{"compound": "MgHgZn2S4", "space_group": "I-42m", "method": "DSH", "theoretical lowest direct band-gap energy E_dir [eV]": 3.102}
{"compound": "GaVO₄ (gallium vanadate)", "space_group": "P2/c", "system": "on the lattice of GaTaO4", "method": "RS-DDH", "theoretical lowest direct band-gap energy E_dir [eV]": 2.580, "optical transition energy (median) [eV]": 5.537}
{"compound": "corundum-type Ta₂Mg₄O₉", "system": "at 6 GPa", "method": "HSE06", "theoretical lowest direct band-gap energy E_dir [eV]": 5.988}
{"compound": "Ca₆NAsBi₂", "space_group": "Fm-3m", "method": "HSE06", "theoretical lowest direct band-gap energy E_dir [eV]": 0.900}
{"compound": "SnCd₃S₃Te", "space_group": "Amm2", "system": "on the lattice of Pb3SnS3Te", "method": "HSE06", "theoretical lowest direct band-gap energy E_dir [eV]": 1.218}
{"compound": "NiAs-type barium oxide", "system": "-1.6% biaxial strain in the (11-20) plane", "method": "GW (G0W0 from PBEsol)", "theoretical lowest direct band-gap energy E_dir [eV]": 3.723, "optical transition energy (median) [eV]": 9.129, "observed": "unstrained BaO (NaCl type, Fm-3m): smallest direct gap = 3.98 eV (single crystal, 2 K, direct gap at X point)"}
{"compound": "γ-lead tetragermanate", "method": "SG4", "theoretical lowest direct band-gap energy E_dir [eV]": 3.825}
{"compound": "TlKCl₄", "space_group": "I4₁/a", "method": "GW (G0W0 from PBE)", "theoretical lowest direct band-gap energy E_dir [eV]": 4.947}
{"compound": "Mo₃Se₂Te₄", "space_group": "P3m1", "method": "HSE06+D3(BJ)", "theoretical lowest direct band-gap energy E_dir [eV]": 0.677}
{"compound": "Zn₃Be₂S₃Te₂", "space_group": "R3m", "system": "+1.8% shear strain between [0001] and [1-100]", "method": "DD-r²SCANH", "theoretical lowest direct band-gap energy E_dir [eV]": 1.943}
{"compound": "MgK₂Rb₂P₂", "space_group": "R-3m", "system": "on the lattice of Rb2K2CdP2", "method": "PBEsol", "theoretical lowest direct band-gap energy E_dir [eV]": 0.693}
{"compound": "beta-Ge3N4", "space_group": "P63/m", "system": "+1.2% shear strain between [1-100] and [11-20]", "method": "r2SCAN", "theoretical lowest direct band-gap energy E_dir [eV]": 2.604}
{"compound": "orthorhombic molybdenum hexafluoride", "system": "+0.75% uniaxial strain along [001]", "method": "evGW0@r²SCAN", "theoretical lowest direct band-gap energy E_dir [eV]": 8.203}
{"compound": "Hf₄N₂O₅", "space_group": "I4cm", "method": "HSE06", "remark": "doubtful: two programs disagree under PBEsol", "theoretical lowest direct band-gap energy E_dir [eV]": 4.230}
{"compound": "ordered Cd₀.₅Zn₀.₅S₀.₂₅Se₀.₇₅", "space_group": "R3m", "method": "MS2", "theoretical lowest direct band-gap energy E_dir [eV]": 0.937}
{"compound": "SrV₂O₆ (strontium metavanadate)", "space_group": "P-31m", "method": "PBEsol+U", "theoretical lowest direct band-gap energy E_dir [eV]": 2.039}